First-principles data

[r²SCAN on r²SCAN+rVV10 geometries] bare (0001) surface of α-Al2O3, surface Al atom (bonded to 3 O, and to Br of the adsorbate; 0.5 Å above the adsorbate-free surface's top heavy atom) beside reacted SiBr4 (split into Br3Si (on Al and O) and Br (on Al)), areal coverage of 0.73 per square nanometer (remark: other products may be lower): Bader charge of Al (ground state) = 2.46 e, Bader charge of Al (with the core hole, counting its charge) = 2.81 e
[rev-vdW-DF2] BBB adsorbate on the Al/Ir-terminated IrAl(110) facet (remark: this method missed its lab check): formation energy (against BH3(g) and H2(g)) = -2.42 eV
[PBEsol ΔSCF on r²SCAN+rVV10 geometries] bare Cu(111), surface Cu atom (bonded to 9 Cu, and to I and Sn of the adsorbate; level with the adsorbate-free surface's top heavy atom; one of 2 alike) beside reacted SnI4 (split into I2Sn (on Cu) and 2 × I (on Cu)), coverage 1.14 per nm² (remark: its lab check passed, but had no case like this; other products may be lower): core-level Cu 2p3/2 binding energy (from the Fermi level, calibrated to one measured line) = 932.88 eV, core-level Cu 2p3/2 binding-energy shift (relative to the substrate's own line) = 0.07 eV
[rev-vdW-DF2 on r²SCAN+rVV10 geometries] one Cu atom on a perfect, vacancy-free 1T-PtS2 ML sheet (freestanding) (remark: not checked against measurements): barrier to pass through the sheet from where it lands = 2.26 eV
[r²SCAN-D4//ωB97X-D3(BJ)] the gas-phase ion-pair formation e⁻ + Zr(vinyl)(OMe)3 → Zr(OMe)3⁺ + C2H3⁻ + e⁻ (remark: not checked against measurements): thermochemical threshold energy at 0 K = 8.58 eV
[r²SCAN+rVV10] clean (-111) facet of m-ZrO2, ligand transfer O* + SOCl2 → O-SOCl* + Cl*, which hands Cl to a top Zr atom (originally bonded to 6 O), 1.33 nm^2 surface supercell (remark: the ligand ends on another atom): length of the new Cl-Zr bond in the product = 3.14 Å, length of the new S-O bond in the product = 1.52 Å
[RPBE] Cl at the Cu(001)/TiN(001) coincidence interface, one impurity atom per 0.83 nm², near-coincidence match of 13:9 surface cells, in-plane rotation 33.7°, misfit accommodated by straining TiN 1.5% and 1.5% (remark: not checked against measurements; an idealized interface, with no sites tried inside the TiN): segregation energy from a substitutional site in bulk Cu (negative if bound) (most stable site) = -1.70 eV
[harmonic transition-state theory on RPBE//rev-vdW-DF2] the reaction CH3CHNCH3* → CH3CNCH3* + H* on Ru/Si-terminated CsCl-type RuSi(110): log10 of the forward rate constant in s⁻¹ (200 °C) = 6.5, log10 of the forward rate constant in s⁻¹ (300 °C) = 7.6, log10 of the forward rate constant in s⁻¹ (400 °C) = 8.3, log10 of the backward rate constant in s⁻¹ (300 °C, per site at unit coverages) = 7.5, log10 of the reaction probability per collision from the gas (300 °C) = -8.1
[ωB97M-V/SMD//B3LYP-D4 with 12 explicit outer waters plus a DLPNO-CCSD(T) correction found without them] reaction [Au(H2O)4]³⁺ + CH2N5⁻ ⇌ [Au(CH3N5)(OH)(H2O)2]²⁺ + H2O in aqueous solution, ligand, in any protonation state: 5-aminotetrazolate (remark: the same calculation in ωB97M-V/SMD missed its lab check; the method's mean absolute error on like measurements is 2.3 log units): log10 of the binding constant at 25 °C = 19.3
[HSE06] alpha-gallium nitride, substitutional Fe on the Ga site (Fe_Ga), charge -1, spin 2, about Cs symmetry, nucleus: Ga with 4 N at 1.91 to 1.96 Å, 3.17 Å from the atom with the most spin, mean of 2 alike (remark: the isotropic part lacks core polarization): isotropic ⁶⁹Ga hyperfine coupling a = 10.5 MHz, axial ⁶⁹Ga hyperfine coupling b (A∥ = a + 2b) = 0.67 MHz
[PBEsol + Boltzmann transport with a constant mean free path] ZrCoP [Pnma], r²SCAN meta-GGA geometry, axes labelled c, a, b from longest to shortest (remark: the same calculation in r2SCAN missed its lab check): ordinary weak-field Hall coefficient at 295 K (negative if electron-like) (field along a) = -124 ×10⁻¹⁰ m³/C, ordinary weak-field Hall coefficient at 295 K (negative if electron-like) (field along b) = 18.1 ×10⁻¹⁰ m³/C, ordinary weak-field Hall coefficient at 295 K (negative if electron-like) (field along c) = 94.1 ×10⁻¹⁰ m³/C, ordinary weak-field Hall coefficient at 295 K (negative if electron-like) (averaged over directions) = -3.83 ×10⁻¹⁰ m³/C
[r²SCAN with half a core hole] amorphous In-Ga-Zn-O (In:Ga:Zn = 5:1:3), O atom (neighbours Ga at 1.85 Å (which has 4 O), Zn at 1.97 Å (4 O), In at 2.11 Å (5 O), Zn at 2.46 Å (3 O); 3.19 Å from the defect) at an O vacancy (charge 0; the missing O was bonded to 2 In and 2 Zn; nearest metals Zn at 1.7 Å, Zn at 1.8 Å, In at 2.4 Å, In at 2.7 Å and Zn at 2.7 Å), 1 eV broadening applied, energy calibrant: measured ZnO peak (remark: not checked against measurements; a learned potential made the glass): peak cross-section of the O K-edge absorption (the only peak) = 1.19 Mb
[HSE06 ΔSCF on r²SCAN geometries] zinc-blende SiGe [F-43m], interstitial F next to interstitial O, an ordered alloy, charge -1, atom: O with 1 Si at 1.63 Å and 1 Ge at 1.82 Å, part of the defect (remark: such values missed their lab check; one k-point can split like atoms by about 0.3 eV): core-level O 1s binding-energy shift (relative to interstitial O at charge 0) = -0.45 eV
[r²SCAN] β-silicon carbide, substitutional Ba on the Si site (Ba_Si), charge state +2, 4 unpaired electrons: distance from Ba to C (the 4 nearest C) = 2.39 Å, stretching force constant between Ba and C (the 4 nearest C) = 7.0 eV/Å²
[r²SCAN with semicore states] amorphous In-Ga-Zn-O (In:Ga:Zn = 2:2:1), O atom (bonded to 2 In and 1 Ga at 1.81 to 2.09 Å), pristine structure from quench run 2 (remark: such values missed their lab check; a learned potential made the glass): quadrupole coupling C_Q of ¹⁷O = 5.23 MHz
[PW6B95-D3(BJ)//ωB97X-D3(BJ)] gas-phase formation of SiBr3CH2CH3 and Zn(C2H5)Br from SiBr4 and Zn(C2H5)2 via ligand exchange (remark: not checked against measurements): reaction enthalpy at 298 K = -125.2 kJ/mol
[B2GP-PLYP-D3(BJ)//ωB97X-D3(BJ)] gas-phase electron–WF3Cl2 collision process yielding the WF2Cl2⁺ fragment ion, a neutral F atom and 2 free electrons (remark: not checked against measurements): thermochemical threshold energy at 0 K = 12.96 eV
[r²SCAN] amorphous In-Ga-Zn-O (In:Ga:Zn = 2:1:2), Zn atom (bonded to 5 O at 1.95 to 2.31 Å), pristine structure from quench run 2 (remark: such values missed their lab check; a learned potential made the glass): quadrupole coupling C_Q of ⁶⁷Zn = -19.9 MHz, field-gradient asymmetry η = 0.34
[r²SCAN on r²SCAN+rVV10 geometries] bare C54-TiSi2(001), Si atom (in H7NSi3; bonded to 2 H and N, and to Ti of the surface) of reacted trisilylamine (split into H8NSi3 (on Si and Ti) and H (on Si and Ti)), coverage 0.64 per nm² (remark: the thin slab distorts; the surface is metastable, as it has a lower form; other products may be lower): Bader charge of Si (ground state) = 1.96 e, Bader charge of Si (with the core hole, counting its charge) = 1.18 e, adsorbate's gain of Bader electrons with the core hole (which overstates the charge transfer) = 1.12
[scalar-relativistic r²SCAN] Hg–Pb pair (neutral atoms, isolated), minimum-energy electronic state among those found: highest occupied orbital energy (1.6 Å apart) = -5.27 eV, highest occupied orbital energy (1.8 Å apart) = -4.91 eV, highest occupied orbital energy (2 Å apart) = -4.68 eV, highest occupied orbital energy (2.2 Å apart) = -4.51 eV, highest occupied orbital energy (2.4 Å apart) = -4.38 eV, highest occupied orbital energy (2.6 Å apart) = -4.27 eV
[rev-vdW-DF2//r²SCAN+rVV10] bare Ru(0001), reaction HfCl4 → HfCl3* + Cl* at a full inhibitor layer of pivalic acid (bound by tBuCOOH → C5H9O2* + ½ H2; 3.8 per nm²), less one molecule per cell,, 1.57 nm² cell (remark: not checked against measurements; the inhibitors move aside, over an unknown barrier; the top may be a constrained point on the way into the layer): transition-state energy (relative to the separated reactants) = 0.27 eV, shift of the transition-state energy by the inhibitor (inhibited less uninhibited surface, each at its best site) = 2.60 eV
[r²SCAN+rVV10] hydroxyl-covered β-Ga2O3(010) (5.8 bridging and 5.8 terminal OH/nm²) after OH-to-Br ligand exchange at 5.8 sites/nm², 1.37 nm^2 surface supercell: mean Bader charge (added Br bonded to 1 Ga) = -0.56 e, mean Br-Ga bond length (added Br bonded to 1 Ga) = 2.392 Å
[r²SCAN+rVV10] adsorbed TiCl4 on clean ZrN(100), undissociated, 0.73 molecules/nm² (remark: this method missed its lab check): adsorption energy (negative if bound) = -5.93 eV
[PBE0-D3(BJ)] gaseous RuOF4: Ru-F distance (centre to ligand) = 1.828 Å, Ru-O distance (centre to ligand) = 1.591 Å, intrinsic atomic orbital charge on the central Ru = 2.05 e, Bader charge on the central Ru = 2.50 e
[r²SCAN] oxygen interstitial defect in amorphous In-Ga-Zn oxide of metal composition In:Ga:Zn = 1:3:6, charge -2, as an oxide ion, with O bonded to Zn at 1.88 Å, In at 2.04 Å, In at 2.07 Å (remark: a learned potential made the glass): highest harmonic wavenumber of the defect's atoms, with the host held = 661 cm-1, Bader charge of that O = -1.27 e
[HSE06 on r²SCAN geometries] non-crystalline In-Ga oxide of metal composition In:Ga = 1:2, O atom (bonded to 1 In and 2 Ga; 3.63 Å from the defect) at interstitial H (charge +1; as a hydroxyl; nearest metals Ga at 2.4 Å, In at 2.5 Å, Ga at 2.6 Å, In at 2.7 Å and Ga at 2.8 Å) (remark: such values missed their lab check; a learned potential made the glass): quadrupole coupling C_Q of ¹⁷O = 5.60 MHz
[B2GP-PLYP-D3(BJ)//ωB97X-D3(BJ)] gas-phase dissociative electron attachment e⁻ + GeH3Ph → GeH2Ph⁻ + H (remark: not checked against measurements): thermochemical threshold energy at 0 K = 1.77 eV
[r²SCAN + Boltzmann transport with electron-phonon scattering] LiRh2Ge [Fm-3m] (remark: this method missed its lab check on Hall coefficients for a constant mean free path): ordinary weak-field Hall coefficient at 295 K (negative if electron-like) = 2.90 ×10⁻¹⁰ m³/C, phonon-limited Hall mobility at 295 K = 84 cm²/(V s)
[r²SCAN] polar orthorhombic (Pca21) Hf0.5Zr0.5O2 with Mg on 3.12% of the cation sites and compensating vacancies on 1.56% of the O sites, (111) film at -3% biaxial strain, one quasi-random Zr16Hf15MgO63 cell (remark: not checked against measurements): lattice constant a = 5.188 Å, lattice constant b = 5.010 Å, lattice constant c = 5.044 Å
[LC-ωPBE-D3(BJ)/SMD//B3LYP-D4 with no outer waters] reaction of [MoF2(OH)2(H2O)2] with HF in water to give [MoF3(OH)(H2O)2] and H2O (remark: not checked against measurements, and ωB97M-V/SMD's mean absolute error on binding constants is 8.1 log units): log10 of the equilibrium constant at 25 °C = 7.0
[r²SCAN+rVV10] glassy ZrSiO4, reaction Si-O + H2O → Si-OH + H-O of one molecule with one Si-O bond, at one 1.67 Å bond picked for a low transition state, with the attacked Si bonded to 4 O, and the leaving O to 1 Si and 2 Zr at angles of 98° and 105° to the bond, in the product (remark: a learned potential made the glass): distance from the attacked Si to the leaving O = 2.83 Å, distance from the attacked Si to the molecule's O = 1.65 Å, distance from the molecule's O to the transferred H = 1.73 Å, distance from the leaving O to the transferred H = 0.98 Å
[LDA] P21/c HfO2 with 6.25% of the cations replaced by Ce, polar-phase (001) in-plane lattice, ε∥ = +3%, this phase in its lowest-energy epitaxial orientation, single quasirandom Hf30Ce2O64 supercell (remark: not checked against measurements): mean static permittivity (at fixed strain) = 18.7, static permittivity normal to the film (at fixed strain, with its long axis in the film's plane and its twofold axis in the film's plane) = 20.8, mean optical permittivity = 5.11, lowest principal static permittivity (at fixed strain) = 16.0, middle principal static permittivity (at fixed strain) = 19.2, highest principal static permittivity (at fixed strain) = 20.8